Computed values

Ir (space group Fm-3m), Cl on Ir's site by DFT-r2SCAN => relaxation volume (216-site supercell) 4.4 Å³, distance from the defect atom to the nearest Ir atom 2.33 Å, displacement of the Cl defect atom from the center of its site 0.61 Å, Bader charge of the Cl defect atom -0.31 e